First-principles data

| Crystal | Space group | Case | Functional | Remark | Result | observed |
|---|---|---|---|---|---|---|
| TiMoSeTe$_{3}$ | C2/m | 2D sheet, thickness 1 layer | HSE06 | - | average DOS within approximately ±0.2 eV of the Fermi level 0.282 states/eV per atom | - |
| Li$_{2}$NiO$_{2}$ | - | slab cut parallel to the (0001) plane, approximately 10 Å thick | OFR2 | - | magnetization M 0.40 μB per atom | - |
| MgCu$_{2}$Zn$_{4}$(10$\bar{1}$1) slab | R$\bar{3}$m | 10.8 Å thick layer | r²SCAN | doubtful: the cells may differ in a second way, such as a distortion that only some of them made, so their differences needn't come from the stated change | vacuum work function 4.24 eV | - |
| IrAg$_{2}$Zn$_{8}$ | Immm | - | r²SCAN | - | unit-cell edge length a 4.215 Å; length of lattice vector b 6.790 Å; lattice parameter c 11.43 Å | - |
| wolframite-type zinc molybdate(001) slab | - | 4.9 Å thick layer | HSEsol | - | calculated smallest direct gap 4.869 eV | bulk ZnMoO4 (wolframite, P2/c): band gap = 3.22 eV |
| Ni$_{2}$CuAl | I4/mmm | Ge$_{\mathrm{Al}}$ center, 1 out of 8 | PBEsol | - | average DOS within approximately ±0.4 eV of the Fermi level 0.406 states/eV per atom | - |
| W$_{5}$Ag$_{3}$(100) slab | Immm | 6.7 Å thick layer | EAM (force field) | doubtful: the cells may differ in a second way, such as a distortion that only some of them made, so their differences needn't come from the stated change | surface energy γ 1.84 J/m2 | - |
| Hf$_{2}$Ni$_{2}$AlSb | I$\bar{4}$2d | - | HSE06 | - | Hill shear modulus 87.95 GPa; Hill-averaged Young's modulus 217.9 GPa; elastic constant C$_{11}$ 266.8 GPa; elastic constant C$_{12}$ 77.95 GPa; elastic constant C$_{13}$ 75.75 GPa; elastic constant C$_{33}$ 259.5 GPa | - |